Calculated properties

We ran r2SCAN+rVV10 on KEuCl3 (space group R-3) and found that its volume is 32.4 Å³/atom. We ran r²SCAN on Hf2NiSiP (space group P63/mmc) and found that its volume is 16.1 Å³/atom. When Tl2ZnF4 (space group I4/mmm) is calculated with r²SCAN, the volume is 16.8 Å³/atom. We ran r²SCAN on Zr4NiCu (space group I422) and found that its formation energy is -0.20 eV/atom. We ran r²SCAN on Ba2Co4Ge3As (space group Amm2) and found that its computed band gap is 0.00 eV. When B2 YMg (space group Pm-3m) is calculated with r²SCAN, the bulk modulus is 44 GPa. Experimentally, it has a bulk modulus of 42 GPa (Voigt average from measured stiffnesses). When V11FeB8 (space group P2/m) is calculated with r²SCAN, the volume is 9.7 Å³/atom. We ran r²SCAN on TaVO5 (space group P4/nmm) and found that its shear modulus is 58 GPa and its Young's modulus is 151 GPa. When CsTi2Cl7 (space group I41/amd) is calculated with r2SCAN+U+rVV10, the magnetic moment is 0.00 μB/atom. When Hf2Re (space group P63/mmc) is calculated with GGA-PBE, the density is 15.50 g/cm³, the energy above competing phases is 321 meV/atom, the cohesive energy is 6.79 eV/atom and the states at Fermi level is 1.48 per eV per atom. When ilmenite-type silver metaantimonate is calculated with optB86b-vdW, the magnetic moment is 0.00 μB/atom. When palladium thiophosphate (space group P-3m1) is calculated with GGA-PBE, the magnetic moment is 0.00 μB/atom. We ran r²SCAN on La2Au2ZnAl (space group Pmc21) (no spin) and found that its density is 9.15 g/cm³, its cohesive energy is 4.05 eV/atom and its states at Fermi level is 0.825 per eV per atom. When Li5CuSe3 (space group Imm2) is calculated with r2SCAN with spin-orbit coupling, the split-off energy of the valence edge in r2SCAN is 0.111 eV, the spin splitting at the valence edge in r2SCAN is 1 meV, the Rashba coefficient of the valence edge in r2SCAN is 0.03 eV Å, the spin splitting at the conduction edge in r2SCAN is 0.000 meV and the Rashba coefficient of the conduction edge in r2SCAN is 0.02 eV Å. When LuMoCS (space group P63mc) is calculated with GGA-PBE, the shear modulus is 101 GPa and the Young's modulus is 251 GPa. When EuNiCuP2 (space group I-4m2) is calculated with r²SCAN (remark: the magnetic order is undecided), the largest atomic moment is 6.68 μB, the magnetisation is 1.04 T, the size of the spin polarisation at Fermi level is 45 % and the lead of parallel spins over the best other order is 1 meV per magnetic atom. We ran G0W0@r2SCAN on Cs2NbOBr5 (space group P4/nmm) and found that its least direct gap by G0W0 from r2SCAN is 3.93 eV and its excess of the least direct gap over the band gap by G0W0 from r2SCAN is 0.00 eV. When Rb2KTlTe4 (space group P-6m2) is calculated with HSE, the computed least direct gap is 1.42 eV. When KCr3As3 (space group P21/m) (no spin) is calculated with r²SCAN, the density is 4.70 g/cm³, the cohesive energy is 3.01 eV/atom and the states at Fermi level is 0.288 per eV per atom. When Nb5Au7 (space group P3m1) is calculated with r²SCAN, the magnetic moment is 0.00 μB/atom. When titanium(III) bromide (space group P-1) is calculated with r2SCAN+rVV10, the formation energy is -1.44 eV/atom. As measured, TiBr3 (phase not stated) has a formation enthalpy of -1.43 eV/atom (298 K). We ran r2SCAN+rVV10 on BaTiSe3 (space group P63/mmc) and found that its formation energy is -1.77 eV/atom. We ran r2SCAN+U on Cs3NiO2(O2)2 (space group C2) and found that its formation energy is -1.07 eV/atom. When NHCl (space group Cm) is calculated with r2SCAN+rVV10, the magnetic moment is 0.00 μB/atom.